Calculated properties

With Ziman's formula (on r2SCAN's electron-phonon coupling, with PBEsol's spin-orbit correction), we obtain for orthorhombic Th2Ge3Sb (space group Cmmm) a (1/ρ)(dρ/dT) of the phonon-limited resistivity at 300 K in r2SCAN with any SOC correction of 0.351 % per K.

With Ziman's formula (on r2SCAN's electron-phonon coupling, with PBEsol's spin-orbit correction), we obtain for monoclinic Ta-Mo compound Ta4Mo3 (space group C2/m) a (1/ρ)(dρ/dT) of the phonon-limited resistivity at 300 K in r2SCAN with any SOC correction of 0.366 % per K.

Calculations on Ba3Au4Sn4 (space group Immm) with Ziman's formula (on r2SCAN's electron-phonon coupling, with PBEsol's spin-orbit correction) yield a (1/ρ)(dρ/dT) of the phonon-limited resistivity at 300 K in r2SCAN with any SOC correction of 0.339 % per K.

Calculations on InTaS2 (space group P-6m2) with Ziman's formula (on r2SCAN's electron-phonon coupling, with PBEsol's spin-orbit correction) yield a (1/ρ)(dρ/dT) of the phonon-limited resistivity at 300 K in r2SCAN with any SOC correction of 0.358 % per K.

With Ziman's formula (on r2SCAN's electron-phonon coupling, with PBEsol's spin-orbit correction), we obtain for orthorhombic Na-Au-Sn compound NaAuSn (space group Pnma) a (1/ρ)(dρ/dT) of the phonon-limited resistivity at 300 K in r2SCAN with any SOC correction of 0.343 % per K.

With Ziman's formula (on r2SCAN's electron-phonon coupling, with PBEsol's spin-orbit correction), we obtain for Hf3CN2 (space group Immm) a (1/ρ)(dρ/dT) of the phonon-limited resistivity at 300 K in r2SCAN with any SOC correction of 0.442 % per K.

With Ziman's formula (on r2SCAN's electron-phonon coupling, with PBEsol's spin-orbit correction), we obtain for Y3Zr2Sb3 (space group P4/mmm) (spin-orbit: if heavy) a (1/ρ)(dρ/dT) of the phonon-limited resistivity at 300 K in r2SCAN with any SOC correction of 0.353 % per K.

Calculations on rhombohedral Sc-Os-Zn compound Sc5OsZn4 (space group R-3m) (spin-orbit: if heavy) with Ziman's formula (on r2SCAN's electron-phonon coupling, with PBEsol's spin-orbit correction) yield a (1/ρ)(dρ/dT) of the phonon-limited resistivity at 300 K in r2SCAN with any SOC correction of 0.364 % per K.

Calculations on trigonal Hf6ON2 (space group P-31m) (spin-orbit: if heavy) with Ziman's formula (on r2SCAN's electron-phonon coupling, with PBEsol's spin-orbit correction) yield a (1/ρ)(dρ/dT) of the phonon-limited resistivity at 300 K in r2SCAN with any SOC correction of 0.396 % per K.

Calculations on monoclinic Ti3Ta2C4 (titanium tantalum carbide) (space group C2/m) with Ziman's formula (on r2SCAN's electron-phonon coupling, with PBEsol's spin-orbit correction) yield a (1/ρ)(dρ/dT) of the phonon-limited resistivity at 300 K in r2SCAN with any SOC correction of 0.465 % per K.

Calculations on trigonal Y-Pt-Ag compound Y3PtAg2 (space group P-3m1) with Ziman's formula (on r2SCAN's electron-phonon coupling, with PBEsol's spin-orbit correction) yield a (1/ρ)(dρ/dT) of the phonon-limited resistivity at 300 K in r2SCAN with any SOC correction of 0.344 % per K.

Calculations on WRu4Ga3 (space group Im-3m) (spin-orbit: if heavy) with Ziman's formula (on r2SCAN's electron-phonon coupling, with PBEsol's spin-orbit correction) yield a (1/ρ)(dρ/dT) of the phonon-limited resistivity at 300 K in r2SCAN with any SOC correction of 0.366 % per K.

Calculations on tetragonal Sr2Pt3ZnSi4 (strontium platinum zinc silicide) (space group P-4m2) with Ziman's formula (on r2SCAN's electron-phonon coupling, with PBEsol's spin-orbit correction) yield a (1/ρ)(dρ/dT) of the phonon-limited resistivity at 300 K in r2SCAN with any SOC correction of 0.363 % per K.

Calculations on hexagonal Hf-Ni-Be compound HfNiBe4 (space group P-6m2) with Ziman's formula (on r2SCAN's electron-phonon coupling, with PBEsol's spin-orbit correction) yield a (1/ρ)(dρ/dT) of the phonon-limited resistivity at 300 K in r2SCAN with any SOC correction of 0.430 % per K.

With Ziman's formula (on r2SCAN's electron-phonon coupling, with PBEsol's spin-orbit correction), we obtain for tetragonal CsIr2P2 (cesium iridium phosphide) (space group I4/mmm) a (1/ρ)(dρ/dT) of the phonon-limited resistivity at 300 K in r2SCAN with any SOC correction of 0.386 % per K.

Calculations on rhombohedral Li-Ir-In compound Li3Ir2In3 (space group R3m) with Ziman's formula (on r2SCAN's electron-phonon coupling, with PBEsol's spin-orbit correction) yield a (1/ρ)(dρ/dT) of the phonon-limited resistivity at 300 K in r2SCAN with any SOC correction of 0.358 % per K.

Calculations on tetragonal HfSiAs (space group P4/nmm) with Ziman's formula (on r2SCAN's electron-phonon coupling, with PBEsol's spin-orbit correction) yield a (1/ρ)(dρ/dT) of the phonon-limited resistivity at 300 K in r2SCAN with any SOC correction of 0.376 % per K.

With Ziman's formula (on r2SCAN's electron-phonon coupling, with PBEsol's spin-orbit correction), we obtain for HfGe2 (space group Cmcm) a (1/ρ)(dρ/dT) of the phonon-limited resistivity at 300 K in r2SCAN with any SOC correction of 0.361 % per K.

With Ziman's formula (on r2SCAN's electron-phonon coupling, with PBEsol's spin-orbit correction), we obtain for Sc2SbSe (space group Pmmn) a (1/ρ)(dρ/dT) of the phonon-limited resistivity at 300 K in r2SCAN with any SOC correction of 0.374 % per K.

With Ziman's formula (on r2SCAN's electron-phonon coupling, with PBEsol's spin-orbit correction), we obtain for orthorhombic Sc5Si2Bi2 (space group Cmce) a (1/ρ)(dρ/dT) of the phonon-limited resistivity at 300 K in r2SCAN with any SOC correction of 0.379 % per K.

With Ziman's formula (on r2SCAN's electron-phonon coupling, with PBEsol's spin-orbit correction), we obtain for TaRu7 (space group P-6m2) a (1/ρ)(dρ/dT) of the phonon-limited resistivity at 300 K in r2SCAN with any SOC correction of 0.371 % per K.

Calculations on AuCu3-type YTl3 (space group Pm-3m) with Ziman's formula (on r2SCAN's electron-phonon coupling, with PBEsol's spin-orbit correction) yield a (1/ρ)(dρ/dT) of the phonon-limited resistivity at 300 K in r2SCAN with any SOC correction of 0.339 % per K.

With Ziman's formula (on r2SCAN's electron-phonon coupling, with PBEsol's spin-orbit correction), we obtain for rhombohedral Zr5Sn2C3 (zirconium tin carbide) (space group R-3m) a (1/ρ)(dρ/dT) of the phonon-limited resistivity at 300 K in r2SCAN with any SOC correction of 0.394 % per K.

Calculations on cubic Ta3Al2C (tantalum aluminum carbide) (space group P4132) with Ziman's formula (on r2SCAN's electron-phonon coupling, with PBEsol's spin-orbit correction) yield a (1/ρ)(dρ/dT) of the phonon-limited resistivity at 300 K in r2SCAN with any SOC correction of 0.384 % per K.

With Ziman's formula (on r2SCAN's electron-phonon coupling, with PBEsol's spin-orbit correction), we obtain for cubic Ta-Mo compound Ta3Mo (space group Fm-3m) a (1/ρ)(dρ/dT) of the phonon-limited resistivity at 300 K in r2SCAN with any SOC correction of 0.357 % per K.

With Ziman's formula (on r2SCAN's electron-phonon coupling, with PBEsol's spin-orbit correction), we obtain for Ti3SnC2 MAX phase (space group P63/mmc) a (1/ρ)(dρ/dT) of the phonon-limited resistivity at 300 K in r2SCAN with any SOC correction of 0.447 % per K.

Calculations on tetragonal Hf4ZrC5 (hafnium zirconium carbide) (space group I4/m) with Ziman's formula (on r2SCAN's electron-phonon coupling, with PBEsol's spin-orbit correction) yield a (1/ρ)(dρ/dT) of the phonon-limited resistivity at 300 K in r2SCAN with any SOC correction of 0.508 % per K.

With Ziman's formula (on r2SCAN's electron-phonon coupling, with PBEsol's spin-orbit correction), we obtain for trigonal TaVC (tantalum vanadium carbide) (space group P3m1) a (1/ρ)(dρ/dT) of the phonon-limited resistivity at 300 K in r2SCAN with any SOC correction of 0.424 % per K.

Calculations on PdTeSe (space group P3m1) with Ziman's formula (on r2SCAN's electron-phonon coupling, with PBEsol's spin-orbit correction) yield a (1/ρ)(dρ/dT) of the phonon-limited resistivity at 300 K in r2SCAN with any SOC correction of 0.349 % per K.

With Ziman's formula (on r2SCAN's electron-phonon coupling, with PBEsol's spin-orbit correction), we obtain for tetragonal Re-Al compound ReAl (space group P4/nmm) a (1/ρ)(dρ/dT) of the phonon-limited resistivity at 300 K in r2SCAN with any SOC correction of 0.378 % per K.

With Ziman's formula (on r2SCAN's electron-phonon coupling, with PBEsol's spin-orbit correction), we obtain for orthorhombic Zr3PbN (zirconium lead nitride) (space group Cmcm) a (1/ρ)(dρ/dT) of the phonon-limited resistivity at 300 K in r2SCAN with any SOC correction of 0.368 % per K.

With Ziman's formula (on r2SCAN's electron-phonon coupling, with PBEsol's spin-orbit correction), we obtain for orthorhombic Sr-Pt-Ga compound Sr2PtGa (space group Amm2) (spin-orbit: if heavy) a (1/ρ)(dρ/dT) of the phonon-limited resistivity at 300 K in r2SCAN with any SOC correction of 0.344 % per K.